[PBE+D3(BJ)] niobium tungsten selenide NbWSe4 (Cm, #8), atomically thin sheet, 1 layer thick: cleavage energy = 0.6 J m-2
[PBE] indium gallium oxide InGaO3 (Cm, #8), In_Ga^0 center (6-fold site), 30-atom supercell, elemental reference states (remark: doubtful: it includes the strain energy of another functional's geometry): defect formation energy = 1.0 eV
[PBEsol] Mn-Au-Zn compound MnAuZn2 (P4/mmm, #123), (110) surface, 5.9 Å thick film: net spin moment = 0.8 μB per atom
[PBEsol] calcium copper oxide Ca2CuO3 (Immm, #71), (010) surface, 3.8 Å thick film: average nearest-neighbor distance ⟨dNN⟩ = 2.013 Å, geometric slab thickness excluding atomic radii = 2.455 Å, separation of the closest pair of atoms = 1.865 Å